Calculated properties

sinoite (Si₂ON₂), nitrogen vacancy (V_N) / HSE06 hybrid DFT (remark: further charges may be stable) / FWHM at room temperature of the luminescence from hole capture by a centre of charge -1: 0.81 eV
HfO2, Ru migration by the interstitial mechanism, polar orthorhombic, charge +1, unpaired electrons: 1 / r2SCAN meta-GGA (remark: this method missed its lab check) / activation energy for migration along [0 0 1]: 2.44 eV
Sr₄RhO₆ (R3̄c, No. 167), (022̄1) face, O-terminated, with Sr₂O (out of Sr₂O₂) and O beneath, from the bulk band edges / r2SCAN meta-GGA / VBM depth below vacuum: 3.07 eV
Ba4Y2Cu6O13 (Pmmm), (011) surface, ending in Ba over CuO2 (out of CuO3) and Y / r2SCAN meta-GGA / work function Φ: 2.77 eV
MgNiSnO₄ (Imma, No. 74), (101) face, terminated by a half layer of Ni, with Mg beneath / r2SCAN+U / surface energy per unit area: 1.52 J m⁻²
Sr₂GeO₄ (Pna2₁, No. 33), nitrogen-for-oxygen substitution (N_O), Wyckoff site 4a, x = 0.25, y = 0.51, z = 0.36 / r2SCAN with HSE06 band edges / emission linewidth at room temperature for electron capture by the 0 charge state: 0.65 eV
BaNb₂O₃(PO₄)₂ (R3̄c, No. 167), (0001) face, terminated by a half layer of Ba, with O beneath, from the bulk band edges / HSE06 hybrid DFT / electron affinity (EA): 2.03 eV
Mg₂HfO₄ (C2/m, No. 12), oxygen vacancy (V_O), on the 4i (0.16, 0, 0.32) site / r2SCAN with HSE06 band edges (remark: further charges may be stable) / FWHM at room temperature of the luminescence from hole capture by a centre of charge +1: 0.72 eV
rhombohedral Ca₃SiO₅, aluminum-for-silicon substitution (Al_Si), Wyckoff site 3a, x = 0, y = 0, z = 0.66 / r2SCAN with HSE06 band edges (remark: further charges may be stable; The perfect crystal gains by a distortion that a defect or a carrier set off in another calculation, so it is probably unstable at 0 K, and these numbers are for the undistorted form) / zero-phonon line (ZPL) for electron capture at q = 0: 3.41 eV / reorganization energy for electron capture by the q = 0 defect: 1.23 eV / average phonon energy for electron capture in charge state 0: 57 meV / lower bound on the electron–phonon coupling strength (Huang–Rhys S) for electron capture at defect charge 0: 21.4 / classical electron capture barrier for charge state 0: 0.97 eV / luminescence peak if a centre of charge 0 captures an electron radiatively: 2.18 eV
C₉H₇NO₄Zn (C2/c, No. 15), chlorine-for-oxygen substitution (Cl_O), 8f lattice site located at 0.06, 0.1, 0.57 / HSE06 hybrid DFT (remark: further charges may be stable) / (+1/0) thermodynamic transition level above the valence band edge: 3.01 eV / donor ionization energy (+1/0): 1.68 eV
β-TeO2 (Pbca), Sn on Te's site / DD-RSH-CAM (remark: further charges may be stable) / acceptor ionization energy (0/−1): 2.91 eV / (0/−1) thermodynamic transition level below the conduction band edge: 1.13 eV / (−1/−2) thermodynamic transition level above the valence band edge: 3.06 eV / (−1/−2) thermodynamic transition level below the conduction band edge: 0.98 eV
zircon-type LuVO4 (I41/amd), N on O's site, in the growth that favours it most / r2SCAN with HSE06 band edges / defect formation energy ΔHD,q (q = +1, EF = EV): 1.64 eV / defect formation energy ΔHD,q (q = 0, EF = EV): 3.02 eV / defect formation energy ΔHD,q (q = -1, EF = EV): 5.29 eV
ZrAuZn₄ (P6/mmm, No. 191), (101̄0) face, terminated by 2 Zn, with ZrAu beneath / r2SCAN meta-GGA / work function Φ: 4.23 eV
Ba₂MgBi₂ (Cmc2₁, No. 36), aluminum-for-magnesium substitution (Al_Mg) / HSE06 hybrid DFT / (+1/0) thermodynamic transition level above the valence band edge: 0.95 eV / donor ionization energy (+1/0): 0.00 eV
Hf5B6 (Cmmm), (021) surface, ending in Hf over Hf, Hf, Hf and B / r2SCAN meta-GGA / work function Φ: 3.58 eV
Y2CoCrO6 (P21/c), (11-3) surface, ending in 3 O over O, from the bulk band edges / r2SCAN+U / VBM depth below vacuum: 5.95 eV